formula  symmetry  theory  energy of adsorption of COOH from a machine-learning force field (MLFF) at the MLFF-relaxed geometry [eV]  energy of adsorption of HCOO from a machine-learning force field (MLFF) at the MLFF-relaxed geometry [eV]  difference in adsorption energies (COOH minus HCOO) from geometry optimisation with a machine-learning potential [eV]
(0001) Pt2In3 surface  #194  learned potential, on a structure that it relaxed and DFT didn't  -0.65  -0.74  0.09